Simulation summary

SOGGA11 gives V<sub>Sc</sub><sup>0</sup> in Sc<sub>2</sub>Ni<sub>3</sub>Si (#194) (36-atom supercell, referenced to the pure elements) (remark: doubtful: it includes the strain energy of another functional's geometry) an E<sub>form</sub> of 0.9 eV.

GGA-PBEsol predicts that a neutral Y-on-Ag antisite in Y3Ag3SnSe8 (R-3m) (30-atom cell, from the pure elements) has an E<sub>form</sub> of -4.5 eV.

TM gives Ta<sub>i</sub><sup>0</sup> in TaNb<sub>5</sub>C<sub>3</sub> (#146) (36-atom supercell, referenced to the pure elements) (remark: doubtful: it includes the strain energy of another functional's geometry) an E<sub>form</sub> of 6.9 eV.

r²SCAN predicts that a neutral Hf-on-Zr antisite in Y2HfZrN4 (P2/m) (64-atom cell, from the pure elements) has an E<sub>form</sub> of 0.0 eV.

HSE06+D3(BJ) predicts that V<sub>Sb</sub><sup>0</sup> (next to 1 Se and 5 Te) in Sb<sub>2</sub>SeTe<sub>2</sub> (#11) (40-atom supercell, referenced to the pure elements) (remark: doubtful: it includes the strain energy of another functional's geometry) has an E<sub>form</sub> of 2.0 eV.

BEEF-vdW gives V<sub>C</sub><sup>0</sup> (site 1 of 3) in ZrTi<sub>7</sub>C<sub>4</sub> (#6) (36-atom supercell, referenced to the pure elements) (remark: doubtful: it includes the strain energy of another functional's geometry) an E<sub>form</sub> of 2.6 eV.

PET-OMat-S (machine-learned potential) predicts that Cu<sub>Zn</sub><sup>0</sup> (site 1 of 2) in AgCuZn<sub>2</sub> (#119) (36-atom supercell, referenced to the pure elements) has an E<sub>form</sub> of 0.2 eV.

GGA-PBEsol gives V<sub>Ni</sub><sup>0</sup> (site 2 of 2) in Ni<sub>3</sub>GeSe<sub>4</sub> (#121) (32-atom supercell, referenced to the pure elements) an E<sub>form</sub> of 0.4 eV.

SG4 predicts that S<sub>i</sub><sup>0</sup> in Mg<sub>2</sub>STe (#122) (32-atom supercell, referenced to the pure elements) has an E<sub>form</sub> of 0.6 eV.

HSE06 predicts that Cd<sub>i</sub><sup>0</sup> in Cd<sub>4</sub>Zn<sub>3</sub>S<sub>6</sub>Se (#160) (42-atom supercell, referenced to the pure elements) has an E<sub>form</sub> of 2.6 eV.

SevenNet-0 (machine-learned potential) predicts that a neutral Li-on-Cd antisite (site 2 of 2) in LiCd2AlSe4 (I-4) (40-atom cell, from the pure elements) has an E<sub>form</sub> of -0.6 eV.

HSE06 gives a neutral C interstitial in TaMo7 (P4/mmm) (32-atom cell, Ta-rich) (remark: doubtful: it includes the strain energy of another functional's geometry) an E<sub>form</sub> of 1.0 eV.